Computed values

r2SCAN+rVV10 + harmonic transition-state theory on rescaled rev-vdW-DF2 geometries and vibrations run on outward diffusion of B at the stepped Rh(211) surface, 1.4 B atoms/nm², from its most stable site up to 2.15 Å deep to that on the surface (remark: not checked against measurements; the slab may have a lower magnetic state) finished: log₁₀[k(200 °C)/s⁻¹] = 7.2, log₁₀[k(300 °C)/s⁻¹] = 8.3, log₁₀[k(400 °C)/s⁻¹] = 9.1
PBEsol on HSE06 geometries run on wurtzite AlN (P63mc, hexagonal), Zn on the Al site neighboring Zn on the Al site, charge +1, spin 3/2, about Cs symmetry, nucleus: Zn with 4 N at 1.93 to 2.17 Å, part of the defect, 2.17 Å from the atom with the most spin, mean of 2 alike (remark: the isotropic part lacks core polarization) finished: isotropic part of the zinc-67 hyperfine coupling = -13.8 MHz, ⁶⁷Zn anisotropic hyperfine constant b (A∥ = a + 2b) = -1.61 MHz
DFT-HSE06 run on yttrium aluminum garnet (Al5Y3O12), Re on the Al site, substitutional 16a site bonded to 6 O, mean bond length at the site 1.92 Å, atoms exchanged with the pure elemental phases (remark: a hybrid suits this metal reservoir poorly; not checked against measurements) finished: formation energy E_f of the defect with charge 0 for a Fermi level at the top of the valence band = 6.88 eV, formation energy E_f of the defect with charge -1 for a Fermi level at the top of the valence band = 12.51 eV, formation energy E_f of the defect with charge -2 for a Fermi level at the top of the valence band = 18.20 eV
r2SCAN with HSE06 band edges run on cubic Sc2O3 (Ia-3, cubic), Ta on the Sc site, substitutional on Wyckoff letter d (multiplicity 24), surrounded by 6 oxygen atoms averaging 2.12 Å away (remark: spin-orbit coupling matters here, and is left out; less sure for a partly filled d or f shell; a charge may not be stable; the host's gap may be too narrow) finished: charge-state transition level (+2/+1) referenced to the VBM = 4.53 eV, charge-state transition level (+2/+1) under the CBM = 1.16 eV, charge-state transition level (+1/0) referenced to the VBM = 4.64 eV, charge-state transition level (+1/0) under the CBM = 1.05 eV, charge-state transition level (-1/-2) referenced to the VBM = 5.41 eV, charge-state transition level (-1/-2) under the CBM = 0.28 eV
DFT-HSE06 run on a Si vacancy near the interface of SiO2 on 4H-SiC(11-20), 0.7 Å into the 4H-SiC from interface 1, at a site bonded to 3 C + 1 O (remark: one site in one model; a metastable level; this method missed its lab check) finished: vertical (-2 → -3) level relative to the valence band maximum of 4H-SiC = 3.49 eV, E_rel (q: -2 → -3, after the vertical transition) = 0.44 eV, vertical (-3 → -2) level relative to the valence band maximum of 4H-SiC = 2.62 eV, E_rel (q: -3 → -2, after the vertical transition) = 0.43 eV, configuration coordinate displacement ΔQ for the -2/-3 transition = 1.0 amu^½ Å
HSE06//r2SCAN+rVV10 run on Ge(111) surface with each top-layer Ge bonded to one H, after 14.4 O/nm² are adsorbed, reaction 1/2 O2(g) → O(surface), simulation cell with a 1.25 nm² cross-section parallel to the surface (remark: r2SCAN+rVV10 missed its lab check on metals; a rebuilt layer, which a real surface needn't reach) finished: mean differential reaction energy over the range from zero to this coverage = -2.41 eV, coverage-averaged reaction energy, 7.2 nm⁻² → this coverage = -2.33 eV
HISS run on monoclinic HfO2, oxygen divacancy, O sites: CN = 3 to Hf, d_avg = 2.08 Å, and CN = 3 to Hf, d_avg = 2.08 Å, M = 1 μB (q = +3), 0 μB (q = +2) (remark: the pair isn't bound at some charges; such values missed their lab check) finished: emission linewidth at 0 K for electron capture by the +3 charge state = 0.46 eV
r2SCAN+rVV10 run on Si44O66 model of amorphous SiOₓ with x = 1.5, one triplet O2 molecule, at one cell's bottleneck, in a ring of 7 Si and 7 O atoms, centred 2.32 Å from the nearest atom of the undisturbed glass, closest contact O to O 2.50 Å, at the transition state (remark: the glass is a bond-switching model; the search can miss sites where the gas takes an electron or reacts) finished: highest harmonic frequency from the guest-only partial Hessian = 1610 cm^-1, 2nd highest harmonic vibrational wavenumber of the guest in the rigid glass = 280 cm^-1, rigid-host harmonic frequency ω of guest mode 3 (in descending order of frequency) = 260 cm^-1, harmonic wavenumber ν̃ of the 4th highest guest mode in a rigid glass matrix = 170 cm^-1, harmonic wavenumber ν̃ of the 5th highest guest mode in a rigid glass matrix = 110 cm^-1